First-principles data

* OH-terminated amorphous SiO2 (4.1 OH nm⁻²), reaction O-H* + Mo(PhEt)2 → O-Mo(PhEt)(PhEt·H)* (Mo(PhEt)2 = bis(ethylbenzene)molybdenum) at a full inhibitor layer of trimethoxy(propyl)silane (bound by Si(nPr)(OMe)3 + H* → SiC5H13O2* + CH4O; 2.8 per nm²), 1.45 nm² periodic slab model: optB88-vdW//r²SCAN+rVV10 (remark: not checked against measurements; an unconfirmed saddle; one patch of a glass that a learned potential made; the slab has a lower form) transition-state energy referenced to the reactants at infinite separation 2.97 eV, transition-state energy relative to the adsorbed state 3.94 eV, ΔE_TS, inhibited minus uninhibited surface, each at its best site 3.48 eV